* orthorhombic CdAgPO4 in Cmcm: GGA-PBEsol electron band mass 0.35 mₑ
* orthorhombic VCr3B3C in Amm2, under biaxial strain of +1.6% in the (001) plane: GGA-PBEsol length of lattice vector a 5.857 Å, unit cell dimension b 2.981 Å, c-axis lattice parameter 7.661 Å, density ρ 6.241 g/cm3, average nearest-neighbor distance 1.954 Å, shortest V–neighbor distance in the first coordination shell 2.170 Å
* cubic LuLaCrGa6 in F-43m: GGA-PBE density of states N(E) averaged over approximately EF ± 0.2 eV 0.444 states/eV per atom, spin polarisation of the electronic states near the Fermi level 32.89 %, maximum local spin moment 2.141 μB
* rock-salt scandium monosulfide in Fm-3m: GGA-PBEsol density of states N(E) averaged over approximately EF ± 0.2 eV 0.507 states/eV per atom, ⟨vF⟩ 7.512 10⁵ m/s
* monoclinic WMo3O12 in Pm, under biaxial strain of +1.2% in the (001) plane: r2SCAN+rVV10 calculated Eg 1.9 eV
* monoclinic YSc3AlN5 in Cm, under biaxial strain of -0.5% in the (010) plane: GGA-PBEsol length of lattice vector a 9.903 Å, unit cell dimension b 4.542 Å, c-axis lattice parameter 6.997 Å, density ρ 4.731 g/cm3, average nearest-neighbor distance 2.143 Å, shortest N–neighbor distance in the first coordination shell 2.039 Å
* tetragonal PdHgPb4 in I422: PET-OMat-S (machine-learned potential) bulk modulus 47 GPa
* monoclinic Li2TaNbO6 in C2/c: MACE-MPA-0 (machine-learned potential) total-energy difference E − E(ordered C2/m) -0.338 meV/atom
* monoclinic Fe2GeS2Se in Pc, -2.4% axial strain in the [001] direction: GGA-PBEsol (remark: doubtful) electron band mass 1.28 mₑ
* monoclinic YGaAlN3 in Cm, +1.5% axial strain in the [100] direction: HSE06@PBE calculated Eg 3.8 eV
* trigonal GaAl2NAs2 in P3m1: RPBE mean atomic volume 20 Å3/atom
* Ni5Si3 in Cmmm: MACE-MPA-0 (machine-learned potential) ΔEf -0.5 eV per atom
* tetragonal Ba2ZrTiO6 in P4mm: PET-OMAD-S (machine-learned potential) mean atomic volume 14 Å3/atom
* hexagonal LaSi2 (lanthanum disilicide) in P6/mmm: GGA-PBE density ρ 4.983 g/cm3, average nearest-neighbor distance 2.676 Å, length of lattice vector a 4.148 Å, c-axis lattice parameter 4.364 Å, average distance from the La site to its 6 nearest neighbors 3.240 Å; vs experiment: LaSi2 (tetragonal, ThSi2 type, I41/amd): density 5 g/cm³
* Hf in Fm-3m: LAK bulk modulus 108 GPa; vs experiment: Hf (hcp, P63/mmc): bulk modulus 109 GPa
* trigonal PbCdI4 in P3m1: PET-OMat-S+D3(BJ) (machine-learned potential) ΔEf -0.9 eV per atom
* monoclinic Mg2GaAl3O8 in Cm, +1.5% axial strain in the [010] direction: GGA-PBEsol electron band mass 0.33 mₑ
* Sn4Si4C5Ge3 in Pm, -2.25% biaxial strain in the (100) plane: DFT-LDA density of states N(E) averaged over approximately EF ± 0.4 eV 0.145 states/eV per atom
* hexagonal ZrMoSe4 in P-6m2, lattice fixed to that of ZrMoS4: GGA-PBEsol density of states N(E) averaged over approximately EF ± 0.2 eV 0.270 states/eV per atom
* cubic CoRu2 in Fm-3m, lattice fixed to that of CoCu2: optB86b-vdW magnetization M 0.4 μB/atom
* monoclinic Sr2HfZrO6 in P21/c: GGA-PBE electron band mass 0.69 mₑ
* monoclinic Ga5AlP6 in Cm, under biaxial strain of +3% in the (001) plane: GGA-PBEsol electron band mass 0.30 mₑ
* monoclinic FeTaO2Se2 in P2/m: AM05 (remark: doubtful: it includes the strain energy of another functional's geometry) ΔEf -1.2 eV per atom
* cubic GdLaNi4 in F-43m: GGA-PBEsol density of states N(E) averaged over approximately EF ± 0.2 eV 0.491 states/eV per atom, spin polarisation of the electronic states near the Fermi level -9.81 %, maximum local spin moment 6.779 μB
* tetragonal Hf3SnO8 in P-4m2: GGA-PBEsol density ρ 9.846 g/cm3, average nearest-neighbor distance 2.045 Å, length of lattice vector a 3.556 Å, c-axis lattice parameter 10.43 Å, average distance from the Sn site to its 4 nearest neighbors 2.055 Å
* orthorhombic SnSiO4 in Pmn21, under biaxial strain of -2.4% in the (001) plane: GGA-PBE energy difference ΔE with respect to the unstrained lattice 13.75 meV/atom, direction-averaged in-plane stress σip (positive for tension) -8.784 GPa
* orthorhombic RuSe2 (ruthenium diselenide) in Pnnm, lattice fixed to that of FeSe2: GGA-PBE bulk modulus 217 GPa
* rhombohedral Zn5SSe2Te2 in R3m, +1.2% axial strain in the [11-20] direction: GGA-PBE avg. transverse strain εT -0.332 %
* monoclinic Zr2NbCN2 in Cm, Cm ordered phase, 67% dissimilar pairs: MACE-MPA-0 (machine-learned potential) ΔEf -0.9 eV per atom
* monoclinic Fe8Co5Ni3 in P2/m, under biaxial strain of -1.6% in the (001) plane: GGA-PBE mean atomic volume 11 Å3/atom
* GeO (germanium monoxide), ultrathin sheet: GGA-PBE ionisation energy 5.2 eV
* trigonal Au2In6Sn in P-3m1, P-3m1 ordered phase, 17% dissimilar pairs: GGA-PBE (remark: doubtful) density of states N(E) averaged over approximately EF ± 0.4 eV 0.330 states/eV per atom